Simulation summary

amorphous InGaZnO4, In atom (neighbours O at 2.02, 2.08, 2.08 and 2.18 Å; nearest metal Ga at 3.32 Å; 4.49 Å from the defect) at an O vacancy holding one H (charge 0; as H on metal; the missing O was bonded to 1 In, 1 Ga and 1 Zn; nearest metals Ga at 1.6 Å, In at 1.8 Å, Ga at 2.6 Å, Ga at 3.5 Å and Ga at 3.6 Å)
functional: HSE06 on r2SCAN geometries
remark: a learned potential made the glass; the structure isn't a minimum in HSE06; this form is never the stable one in HSE06
net s spin on the atom (in its PAW sphere): 0.001 electrons
net p spin on the atom (in its PAW sphere): 0.001 electrons
net d spin on the atom (in its PAW sphere): 0.000 electrons